Simulation summary

fluorinated monoclinic HfO2(-111), with 18.3 F per nm², reaction HfCl* + F* + SiCl4(g) → HfCl2* + SiFCl3(g) at a top Hf atom (originally bonded to 6 F; already out on the surface, 6.3 Å from its lattice site), in a rebuilt form of the surface, 1.31 nm² cell
functional: rev-vdW-DF2//r2SCAN+rVV10
remark: not checked against measurements; the surface has many rebuilt forms, and lower ones may exist; the surface is metastable, as it has a lower form
reaction energy ΔE for taking up the ligand: -0.22 eV

adsorbate-free amorphous Al2O3, reaction AlCl3* + TMEDA(g) → AlCl3(TMEDA)* (TMEDA = tetramethylethylenediamine) at a top Al atom (originally bonded to 3 O), cell area 1.11 nm²
functional: rev-vdW-DF2//r2SCAN+rVV10
remark: not checked against measurements; a state may be metastable; crowded by its periodic images; one patch of a glass that a learned potential made
reaction energy ΔE for taking up the ligand: -0.84 eV

ZnF2(110) with one added ZnF2 unit, reaction Zn* + F* + H(Me2amd)(g) → Zn(Me2amd)* + HF(g) (Me2amd = N,N'-dimethylacetamidinate) at the added Zn atom (originally bonded to 5 F), 1.65 nm² cell
functional: r2SCAN+rVV10
remark: not checked against measurements
reaction energy ΔE for taking up the ligand: -0.57 eV

AlF3 in the amorphous phase, reaction Al* + CO(g) → Al(CO)* at a top Al atom (originally bonded to 5 F), cell area 1.39 nm²
functional: RPBE//r2SCAN+rVV10
remark: not checked against measurements; a state may be metastable; one site of one small amorphous model
reaction energy ΔE for taking up the ligand: 0.03 eV

ZrF4 in the amorphous phase, reaction Zr(OCH3)3* + F* + Si(CH3)3(OCH3)(g) → Zr(OCH3)4* + SiF(CH3)3(g) at a top Zr atom (originally bonded to 6 F), cell area 1.39 nm²
functional: rev-vdW-DF2//r2SCAN+rVV10
remark: not checked against measurements; a state may be metastable; one site of one small amorphous model
reaction energy ΔE for taking up the ligand: 0.19 eV

HfF4(100), reaction Hf(OH)3* + F* + H2O(g) → Hf(OH)4* + HF(g) at a top Hf atom (originally bonded to 6 F), 1.52 nm² cell
functional: ωB97M-V//r2SCAN+rVV10
remark: not checked against measurements
reaction energy ΔE for taking up the ligand: 0.39 eV

CuCl(110), reaction Cu(SMe2)* + SMe2(g) → Cu(SMe2)2* at a top Cu atom (originally bonded to 3 Cl), 1.60 nm² cell
functional: ωB97M-V//r2SCAN+rVV10
remark: not checked against measurements; the whole slab distorted, so it may not be the real surface
reaction energy ΔE for taking up the ligand: -0.74 eV